Computed values

formula  space group  theory  ω$_{p}$,max [eV]  plasma frequency ratio (largest/intermediate)
Sc$_{2}$Re$_{2}$C$_{3}$  C2/m, monoclinic  r²SCAN+rVV10  4.00  1.2
NaLaRhH$_{6}$  Pmmm, orthorhombic  r²SCAN+rVV10  5.48  4.2
LaAuGe  P6$_{3}$mc, hexagonal  r²SCAN+rVV10  1.68  1.0
Lu$_{7}$Ni$_{2}$Te$_{2}$  Imm2, orthorhombic  r²SCAN+rVV10  3.51  3.1
K$_{2}$BaNi$_{2}$P$_{2}$  C2/m, monoclinic  r²SCAN+rVV10  3.98  3.9
YAg$_{2}$Hg  Pmmn, orthorhombic  r²SCAN+rVV10  4.88  1.2
Cs$_{3}$Tl$_{5}$  P4/mmm, tetragonal  r²SCAN+rVV10  3.04  2.5
La$_{3}$Ac$_{3}$B$_{2}$N$_{7}$  Cm, monoclinic  r²SCAN+rVV10  2.38  1.6